First-principles data

crystal & space group & theory & remark & result \\
\hline
potassium zinc chloride KZnCl$_3$ & Cmc2$_1$ & rVV10 & doubtful & reciprocal of the direction-averaged inverse hole effective mass 1.933 mₑ \\
CaOCl & C2/m & rev-vdW-DF2 & doubtful & reciprocal of the direction-averaged inverse hole effective mass 2.381 mₑ \\
NaGaSiO4 & I-4 & DFT (r2SCAN) & doubtful & reciprocal of the direction-averaged inverse hole effective mass 2.989 mₑ \\
Al4NPAs2 & P-4m2 & DFT-PBEsol & - & reciprocal of the direction-averaged inverse hole effective mass 0.290 mₑ; isotropic shear modulus μ (Hill approximation) 47.28 GPa; aggregate Young's modulus Y (VRH) 121.2 GPa; elastic stiffness coefficient c$_{11}$ 171.9 GPa; elastic stiffness coefficient c$_{12}$ 51.73 GPa \\